Within DFT (PBEsol), Nb2SC MAX phase (P6_3/mmc) is found to have an electrical resistivity at 300 K of 28.2 μΩ-cm.
fluorite-type PtSn2 (+1.5% axial strain in the [111] direction) was studied in DFT (PBEsol), where its electrical resistivity at 300 K equals 11.9 μΩ-cm.
TiTa2N3 (P-6m2) was studied in DFT (PBEsol), where its electrical resistivity at 300 K equals 28.4 μΩ-cm.
Within DFT (PBEsol), TiWMoNi (F-43m) is found to have an electrical resistivity at 300 K of 48.3 μΩ-cm.
Within DFT (PBEsol), MoTiN2 (P-6m2) (in the HfTiN2 lattice) (remark: doubtful) is found to have an electrical resistivity at 300 K of 74.3 μΩ-cm.
NbMo (Pm-3m) (1/1 superlattice) was studied in DFT (r2SCAN), where its electrical resistivity at 300 K equals 4.5 μΩ-cm.
Within DFT (r2SCAN), B2 ScRu is found to have an electrical resistivity at 300 K of 6.7 μΩ-cm.
Within DFT (PBEsol), TaZrC2 (P4/mmm) is found to have an electrical resistivity at 300 K of 16.8 μΩ-cm.
Nb3MoN4 (P-6m2) was studied in DFT (PBEsol), where its electrical resistivity at 300 K equals 34.4 μΩ-cm.
rock-salt LaSe was studied in DFT (PBEsol), where its electrical resistivity at 300 K equals 18.4 μΩ-cm. As measured, LaSe (Fm-3m) has a resistivity of 50 μΩ cm (NaCl type).
Within DFT (PBEsol), TaVC (P3m1) is found to have an electrical resistivity at 300 K of 25.3 μΩ-cm.
TaRu2Al (P4/mmm) was studied in DFT (r2SCAN), where its electrical resistivity at 300 K equals 9.8 μΩ-cm.